Calculated properties

Q: What does r2SCAN ΔSCF on r2SCAN+rVV10 geometries give for a surface N atom (bonded to 3 Si, and to Al of the adsorbate; 0.1 Å below the adsorbate-free surface's top heavy atom) beside reacted AlMe3 (split into CH3Al (on N) and 2 × CH3 (on Si)) on β-Si3N4 (10-10) surface without adsorbates (0.76 nm⁻² coverage) (remark: its lab check passed, but had no case like this; other products may be lower)?
A: The binding energy Eb of the nitrogen 1s level with respect to the vacuum level of the surface without adsorbates (calibrated to one measured line) is 404.18 eV, the EB(N 1s) − EB(substrate N 1s) is 0.67 eV, the initial-state component of the N 1s binding energy shift with respect to the substrate line is 0.73 eV and the final-state contribution to the N 1s core-level shift relative to the substrate peak is -0.06 eV.